Computed values

| compound | system | functional | remark | total electron-impact ionization cross section at 50 eV [Å²] | total electron-impact ionization cross section at 70 eV [Å²] | total electron-impact ionization cross section at 100 eV [Å²] | total electron-impact ionization cross section at 200 eV [Å²] | total electron-impact ionization cross section at 500 eV [Å²] | total electron-impact ionization cross section at 1000 eV [Å²] |
|---|---|---|---|---|---|---|---|---|---|
| gaseous Rh(C5Me5)(C2H4) | name: (ethylene)(pentamethylcyclopentadienyl)rhodium | binary-encounter-Bethe (BEB) theory on Hartree-Fock orbitals with an ωB97M-V threshold | not checked against measurements; Hartree-Fock's electronic state may differ from DFT's | 33.0 | 35.0 | 34.1 | 27.2 | 16.0 | 9.74 |